## AuBi (space group Fddd)
DFT-HSE06 results
remark: doubtful
density of electronic states g(E) within roughly 0.2 eV on either side of the Fermi level: 0.374 states/eV per atom

## In2PSb (space group P21/m), (001) surface, 10.8 Å film
WC results
density of electronic states g(E) within roughly 0.2 eV on either side of the Fermi level: 0.398 states/eV per atom

## La3Ag3In (space group P-1), (0 0 1) surface, 14.6 Å slab
DFT-PBEsol results
density of electronic states g(E) within roughly 0.2 eV on either side of the Fermi level: 1.000 states/eV per atom

## Ba2Ca3Ag2 (space group C2/m), (0 0 1) surface, 8.8 Å slab
optB86b-vdW results
density of electronic states g(E) within roughly 0.2 eV on either side of the Fermi level: 0.853 states/eV per atom

## BaScAs (space group P4/nmm), (1 0 1) surface, 15.9 Å slab
r²SCAN+SOC results
density of electronic states g(E) within roughly 0.2 eV on either side of the Fermi level: 0.943 states/eV per atom

## Hf3PTe3 (space group P21/m), (010) surface, 7.6 Å film
MVS results
remark: doubtful
density of electronic states g(E) within roughly 0.2 eV on either side of the Fermi level: 0.400 states/eV per atom

## HfTaGe (space group I4/mmm), (0 0 1) surface, 14.6 Å slab
r²SCAN+D3(BJ)-ATM results
density of electronic states g(E) within roughly 0.2 eV on either side of the Fermi level: 0.475 states/eV per atom

## MgNi4As2 (space group P42/mnm), (001) surface, 5.5 Å film
DFT-r2SCAN results
density of electronic states g(E) within roughly 0.2 eV on either side of the Fermi level: 0.831 states/eV per atom

## SrMgZn (space group P-6m2), (11-20) surface, 7.2 Å slab
DFT-r2SCAN results
remark: doubtful
density of electronic states g(E) within roughly 0.2 eV on either side of the Fermi level: 0.763 states/eV per atom

## Ti5Ta (space group P-62m), (10-10) surface, 4.3 Å slab
DFT-PBEsol results
density of electronic states g(E) within roughly 0.2 eV on either side of the Fermi level: 2.258 states/eV per atom

## La3Pt2NiIn3 (space group P-62m)
DFT-PBEsol results
density of electronic states g(E) within roughly 0.2 eV on either side of the Fermi level: 0.788 states/eV per atom
Voigt–Reuss–Hill shear modulus: 26.79 GPa
Young's modulus (Voigt–Reuss–Hill average): 73.20 GPa
single-crystal elastic constant C11: 124.6 GPa
single-crystal elastic constant C12: 55.28 GPa
single-crystal elastic constant C13: 90.67 GPa

## Pt3Pd (space group P63/mmc), (10-10) surface, 9.4 Å film
TASK results
remark: doubtful
density of electronic states g(E) within roughly 0.2 eV on either side of the Fermi level: 1.081 states/eV per atom

## MgLaAgIn (space group F-43m), (1 1 0) surface, 10.3 Å slab
r²SCAN+SOC results
remark: doubtful
density of electronic states g(E) within roughly 0.2 eV on either side of the Fermi level: 0.602 states/eV per atom

## Sc4FeTe (space group C2/c), (001) surface, 5.1 Å film
DFT-PBEsol results
density of electronic states g(E) within roughly 0.2 eV on either side of the Fermi level: 1.243 states/eV per atom

## TiTa2 (space group I4/mmm)
PBEsol+SOC results
density of electronic states g(E) within roughly 0.2 eV on either side of the Fermi level: 1.793 states/eV per atom
⟨v_F⟩: 3.177 10⁵ m/s

## SrPdZnSn2, film with its surfaces parallel to the (100) planes, film thickness ~9 Å, plane indexed on the ordered lattice, Au replacing the outermost Pd atoms
HSE12s+SOC results
density of electronic states g(E) within roughly 0.2 eV on either side of the Fermi level: 0.411 states/eV per atom